the previously adsorbate-free (10-10) face of AlN loaded with 1.1 HF per square nanometer (0.93 nm² surface cell) was studied in RPBE//r²SCAN+rVV10, where its shift of the vacuum level from the unmodified surface (against the potential deep in the slab) equals 0.45 eV.

Ir on Ta's site in amorphous TaB2 (mean over sites) was studied in RPBE on r²SCAN geometries (remark: not checked against measurements; a learned potential made the glass), where its substitution energy (against bulk Ir and bulk Ta) equals 1.52 eV.

Within PBE0-D3(BJ)/SMD//B3LYP-D4, the aqueous cleavage of the B-N bond of B(OH)2-NHSiH3 (a cluster model of SiBN) by HF2⁻ (3 further explicit waters, etchant at 1 mol/L, associative path) (remark: this method missed its lab check) is found to have a Gibbs energy barrier at 25 °C (largest rise from the reactants or any minimum reached first) of 71.9 kJ/mol and a log10 of the Eyring rate per bond in s⁻¹ (25 °C, 1 mol/L of etchant) of 0.2.

Within DFT-r2SCAN, migration of the ruthenium interstitial in NbN (P-6m2, #187) is found to have a Bader charge of Ru (at the transition state) of -0.66 e, a magnetic moment of Ru (at the transition state) of 0.0 μB, a relaxation volume (at the transition state) of 24.5 Å³, a shortest Ru-N distance (at the transition state) of 1.94 Å and a shortest Ru-Nb distance (at the transition state) of 2.29 Å.

Al(CH3)3 adsorbed on the bare GaAs(110) surface (intact molecule, surface coverage 0.74 nm^-2) was studied in r²SCAN+rVV10, where its shortest bond from adsorbate Al to surface As equals 2.53 Å, its shortest bond from adsorbate C to surface Ga equals 2.07 Å and its largest change in Al-C bond length on adsorption equals 0.333 Å.

gaseous RhCl2 was studied in r²SCAN-D4//ωB97X-D3(BJ) (remark: the doublet is spin-contaminated, so the true gap may be twice this), where its energy of the doublet relative to the quartet equals 32.6 kJ/mol.

orthorhombic OsB2 (Pmmn, #59) (geometry optimized at the r²SCAN level, axis convention a < c < b) was studied in DFT-HSE06, where its ballistic conductance per area (across the (001) plane) equals 0.370 ×10¹⁵ S/m², its ballistic conductance per area (across the (100) plane) equals 0.353 ×10¹⁵ S/m², its ballistic conductance per area (across the (010) plane) equals 0.520 ×10¹⁵ S/m², its ballistic conductance per area (across the (110) plane) equals 0.386 ×10¹⁵ S/m², its ballistic conductance per area (across the (101) plane) equals 0.374 ×10¹⁵ S/m² and its ballistic conductance per area (across the (011) plane) equals 0.449 ×10¹⁵ S/m².

Within LAK on r²SCAN geometries, a Zn atom (bonded to 5 O; 3.52 Å from the defect) at interstitial H (charge +1; as a hydroxyl; nearest metals Zn at 2.4 Å, In at 2.5 Å, Ga at 2.5 Å, Ga at 2.5 Å and Zn at 2.6 Å) in amorphous In-Ga-Zn oxide (In:Ga:Zn = 2:1:2) (remark: such values missed their lab check; a learned potential made the glass) is found to have a quadrupole coupling C_Q of ⁶⁷Zn of -19.4 MHz.

Within PBE0-D3(BJ)/SMD//B3LYP-D4 with 12 explicit outer waters, the reaction [Ni(NO3)2(H2O)4] + NO3⁻ ⇌ [Ni(NO3)3(H2O)3]⁻ + H2O in aqueous solution (ligand, in any protonation state: nitrate) (remark: the same calculation in ωB97M-V/SMD missed its lab check; the method's mean absolute error on like measurements is 2.2 log units) is found to have a log10 of the binding constant at 25 °C of -1.5.

The reaction HCl(g) → HCl(surface, split or whole) on reconstructed clean β-Ga2O3(010) surface after adsorption of 7.3 HCl molecules per nm² (1.37 nm² surface cell) was studied in RPBE//r²SCAN+rVV10 (remark: not checked against measurements; a rebuilt layer, which a real surface needn't reach), where its mean reaction energy (from zero up to this coverage) equals -1.12 eV and its mean reaction energy (from 5.1 per nm² up to this coverage) equals -0.80 eV.

Within PBE0-D3(BJ)//ωB97X-D3(BJ), gaseous MgCl(NCO) (name: chloro(isocyanato)magnesium) (remark: not checked against measurements) is found to have a vertical ionization energy of 10.52 eV, an adiabatic ionization energy of 10.44 eV, a vertical electron affinity of 0.59 eV, an adiabatic electron affinity of 1.26 eV and an anion vertical detachment energy of 2.07 eV.

Within r²SCAN+rVV10, the reaction O-H* + HfI4 → O-HfI3* + HI at a full inhibitor layer of aniline (bound by aniline + OH* → C6H6N* + H2O; 4.2 per nm²), less one molecule per cell, on amorphous HfO2 with 6.7 OH/nm² (1.19 nm² supercell) (remark: not checked against measurements; one patch of a glass that a learned potential made) is found to have a transition-state energy (relative to the separated reactants) of 0.33 eV, an activation barrier (from the adsorbed state) of 1.02 eV, a shift of the transition-state energy by the inhibitor (inhibited less uninhibited surface, each at its best site) of 2.47 eV, a reaction energy (from the separated reactants to the adsorbed products) of -0.35 eV and a reaction energy (from the separated reactants to the separated products) of -1.07 eV.

Within scalar-relativistic LDA, an isolated neutral Ca–Ba atom pair (state: lowest found, energy reference: free atoms) (remark: not checked against measurements) is found to have an interaction energy (2.2 Å apart) of 2.848 eV, an interaction energy (2.4 Å apart) of 1.498 eV, an interaction energy (2.6 Å apart) of 0.825 eV, an interaction energy (2.8 Å apart) of 0.459 eV, an interaction energy (3 Å apart) of 0.279 eV and an interaction energy (3.25 Å apart) of 0.150 eV.

An O atom (bonded to 1 In, 2 Ga and 1 Zn; 3.97 Å from the defect) at an O vacancy holding two H (charge 0; as two H on metals; the missing O was bonded to 2 In and 1 Zn; nearest metals In at 2.0 Å, Zn at 2.1 Å, In at 2.1 Å, Zn at 3.6 Å and Zn at 3.6 Å) in low-density amorphous structure of InGaZnO4 at 5.53 grams per cubic centimetre was studied in HSE06 on r²SCAN geometries (remark: such values missed their lab check; a learned potential made the glass), where its quadrupole coupling C_Q of ¹⁷O equals 4.09 MHz.

Within DFT (LDA), the planar-constrained layered hexagonal phase of Al0.67Sc0.33N with 4.17% of the cations replaced by Mg and 4.17% of the anions by O (no applied stress, one SQS realization with cell contents Al30Sc16Mg2N46O2) (remark: not checked against measurements) is found to have a lattice constant a of 3.411 Å and a lattice constant c of 4.248 Å.

Within DFT-r2SCAN, Mg-substituted polar orthorhombic Hf0.5Zr0.5O2 with Mg on 6.25% of cation sites and 3.12% of the O sites vacant to compensate it ((001) layer strained biaxially by +2%, random alloy modelled by a single Hf15Zr15Mg2O62 SQS, no domain walls, long axis as 1 and polarization direction as 3, fluorite taken as the nonpolar reference) (remark: not checked against measurements) is found to have a piezoelectric constant e33 of -1.39 C/m², a piezoelectric constant e31 of -2.51 C/m², a piezoelectric constant e32 of -1.58 C/m², a piezoelectric constant e15 of -0.36 C/m² and a piezoelectric constant e24 of 0.50 C/m².

The reaction N-HfCl2(NH2)* + NH3 → N-HfCl(NH2)2* + HCl (co-reactant's ligand exchange; following N-H* + HfCl4 → N-HfCl3* + HCl and then N-HfCl3* + NH3 → N-HfCl2(NH2)* + HCl; the grafted Hf is bonded to one N and three NH2 of the surface) on β-Si3N4(0001) surface with 6.0 NH2/nm² and 6.0 NH/nm² (1.50 nm² surface cell) was studied in r²SCAN+rVV10 (remark: this method missed its lab check on barriers), where its activation barrier (from an intermediate) equals 1.16 eV, its transition-state energy (relative to the separated reactants) equals 0.50 eV, its reverse barrier (from the adsorbed products) equals 0.95 eV and its overall barrier (largest rise from any state to a later one, desorption included) equals 1.99 eV.

Within ωB97M-V/SMD//B3LYP-D4, the second transition state in the aqueous cleavage of the Ge-Si bond of Ge(SiH3)F2-SiH3 (a cluster model of SiGe) by HF2⁻ (3 further explicit waters, etchant at 1 mol/L, associative path; at this point: Ge-F forms, Ge-O breaks and H transfer) is found to have a Ge-Si Wiberg bond order (bond to the leaving group) of 0.94, an intrinsic atomic orbital charge on the central Ge of 0.92 e and an intrinsic atomic orbital charge on the leaving Si of 0.45 e.

Within transition-state theory on rev-vdW-DF2//r²SCAN+rVV10, the reaction HfCp(NMe2)3 → C11H22HfN3* + H* (by C-H scission; HfCp(NMe2)3 = (cyclopentadienyl)tris(dimethylamido)hafnium) at a full inhibitor layer of hexanethiol (bound by HexSH → C6H13S* + ½ H2; 6.1 per nm²) on clean Cu(111) surface (10 Pa gas pressure, 1.48 nm² cell) (remark: not checked against measurements; a surface atom is drawn up, over an unknown barrier; from a constrained structure, not a true saddle; its electronic state is in doubt; with estimated vibrations) is found to have a log10 of the rate constant of the reaction from the adsorbed state in s⁻¹ (250 °C) of -31.3.

Within ωB97M-V//ωB97X-D3(BJ), gaseous RuEt (name: ethylruthenium) (remark: a species has a lower, rearranged form) is found to have a change in the cation's energy on relaxing from the neutral's geometry (the cation is rearranged) of -0.79 eV.

Within DFT-PBEsol, W at the Σ11 (113)[1-10] STGB in bcc Mo (areal solute density 1/0.99 nm⁻²) (remark: only its sign in r2SCAN was checked against measurements) is found to have a Rice-Wang change in the work of separation per solute atom (negative if embrittling) (solute at its most stable site on either fracture surface) of -0.02 eV.

cleavage of the GaHI–H bond in gas-phase GaH2I was studied in CCSD(T)//ωB97X-D3(BJ) (remark: not checked against measurements), where its bond dissociation energy at 0 K equals 3.28 eV.

the gas-phase dissociative electron attachment e⁻ + AcOtBu → CH3C(O)OC(CH3)2⁻ + CH3 (parent molecule: tert-butyl acetate) was studied in r²SCAN-D4//ωB97X-D3(BJ) (remark: not checked against measurements), where its thermochemical threshold energy at 0 K equals 2.96 eV.

an isolated neutral K–Ca atom pair (collision: head-on, energy: CM frame, electronic state: lowest found) was studied in scalar-relativistic Hartree-Fock (remark: not checked against measurements), where its distance of closest approach (at 1 eV) equals 3.059 Å, its distance of closest approach (at 3 eV) equals 2.363 Å, its distance of closest approach (at 10 eV) equals 1.791 Å, its distance of closest approach (at 30 eV) equals 1.395 Å, its distance of closest approach (at 100 eV) equals 1.001 Å and its distance of closest approach (at 300 eV) equals 0.732 Å.

Within ωB97M-V//r²SCAN+rVV10, NO on clean Si(100)-p(2×2) with buckled dimers (intact molecule, surface coverage 0.85 nm^-2) (remark: the same calculation in r2SCAN+rVV10 missed its lab check) is found to have an adsorption energy (negative if bound) of -2.14 eV.

Ge on P's site in zinc-blende AlP (F-43m) (charge -1, no free-carrier scattering, 1e20 defects/cm³) was studied in HSE06 (partly with r²SCAN force constants) + T-matrix and Boltzmann transport (remark: the same calculation in r2SCAN missed its lab check on dopants that give free carriers), where its lattice thermal conductivity at 300 K (with only the defect's mass change) equals 67.2 W/(m K).

An unsupported (0001) film with a thickness of 1.11 nm, made of MoP (P-6m2, #187) (7 atomic planes, Mo termination on each side, ordered H adsorption on the top surface at 5.5 atoms nm⁻², [1-100] transport at 300 K) was studied in PBEsol on rescaled r²SCAN geometries (remark: not checked against measurements), where its ballistic conductance per width equals 9.15 G₀/nm, its ballistic conductance per cross-sectional area equals 0.641 ×10¹⁵ S/m², its ratio to the bulk's ballistic conductance per area equals 1.03, its ratio to the bulk's conductivity (at the same constant relaxation time) equals 0.478 and its ratio to the clean film's ballistic conductance (along the same crystal direction) equals 0.921.

Within rev-vdW-DF2, the decomposition of surface-bound SiCl3OH to surface-bound SiCl3 and OH on silicon-terminated tetragonal MoSi2(112) (remark: not checked against measurements) is found to have a reaction energy (each species adsorbed separately) of -1.02 eV.

Within DFT-r2SCAN, m-HfO2 (P21/c) with 75 cat.% Zr filling consecutive cation layers one by one along the polar phase's a axis (Zr24Hf8O64 cell at its equilibrium lattice parameters) (remark: not checked against measurements) is found to have an energy relative to the polar Pca21 phase of -53.0 meV per formula unit.

Within HISS, missing O atom with N added, near the boundary of amorphous SiO2 on amorphous InGaZnO4 (d_int = 1.2 Å (in a-InGaZnO4, from interface #2)) (remark: one site in one model; the same calculation in HSE06 missed its lab check) is found to have a transition level above valence band of amorphous InGaZnO4 (0/-1) of 1.88 eV.

Within r²SCAN+rVV10 with HSE06 band edges, F_Te in tellurobismuthite (Bi2Te3) (Wyckoff 3a site with 6 Bi neighbours, mean distance 3.27 Å, under the most favourable growth conditions, Δμ_F = -3.57 eV and Δμ_Te = -0.45 eV relative to the elemental phases) (remark: not checked against measurements) is found to have a formation energy with Fermi level at valence band top (charge +1) of 0.68 eV, a formation energy with Fermi level at valence band top (charge 0) of 1.48 eV, a formation energy with Fermi level at valence band top (charge -1) of 2.05 eV and a formation energy with Fermi level in mid gap of 1.10 eV.

An In atom (bonded to 5 O; 3.86 Å from the defect) at an O vacancy holding two H (charge +2; as one H on metal and a hydroxyl; the missing O was bonded to 4 Ga; nearest metals Ga at 1.8 Å, Ga at 2.0 Å, Ga at 2.2 Å, Ga at 2.2 Å and Ga at 3.3 Å) in amorphous In-Ga-O with In:Ga = 1:2 was studied in DFT-r2SCAN (remark: not checked against measurements; a learned potential made the glass; without the cell's charged background, about 0.2 eV higher per unit of positive charge; with the core hole its sign may differ), where its initial-state In 1s binding-energy shift (relative to its element's mean in the defect-free film) equals -0.10 eV and its initial-state In 1s binding-energy shift (relative to the same atom without the defect) equals -0.06 eV.